Simulation summary

Compound, Space group, System, Theory, Density of states within about 0.4 eV of the Fermi energy [states/eV per atom]
MoS₄Se₄Sn₃, "P3m1, No. 156", -, r2SCAN+rVV10, 0.308
C₅Ge₇Pb₄, "Pm, No. 6", on the lattice of Sn4Ge7C5, vdW-DF-C09, 0.265